First-principles data

rock-salt PbS, (001) face, 11.8 Å thin film by HSE06 -> ionization energy 4.74 eV; vs experiment: PbS (Fm-3m): ionisation energy = 5 eV (photoemission threshold)
ScNi2 (Fd-3m), Ti substituting for Sc, 1 in 8 by PBE -> energy of substitution 0.62 eV
Al4BSb3As2 (#8) by SevenNet-0 (machine-learned potential) -> arithmetic mean of the Voigt and Reuss shear moduli 23.20 GPa, Hill-averaged Young's modulus 61.85 GPa, ω_max(Γ) of the simulation cell 541.0 cm^-1, energy of mixing ΔE_mix (reference states: Al4BSb5 and Al4BAs5, both in space group Imm2) -6.542 meV/atom, Poisson's ratio (Hill) 0.333, empirically estimated Vickers hardness 3.504 GPa
AlP (#119), V_Al (q = 0) defect, -2% biaxial (001) strain, 32-atom supercell, Al-rich conditions by PBEsol -> ΔE_f 4.91 eV
MnZnSe2 (#156), (11-20) face, 8.1 Å thin film by PBEsol -> calculated band gap 0.48 eV
TiNbO4 (#65), (100) face, 6.6 Å thin film by vdW-DF -> calculated band gap 0.00 eV
Ba2FeTaO6 (#123) by r²SCAN+rVV10 (remark: not the ground state) -> density of states within about 0.4 eV of the Fermi energy 0.106 states/eV per atom, spin polarization P close to the Fermi level -53.04 %, largest on-site spin moment 3.993 Bohr magnetons
TeSe5 (C2) by rVV10 (remark: doubtful) -> m_h* (harmonic average over directions) 0.260 m₀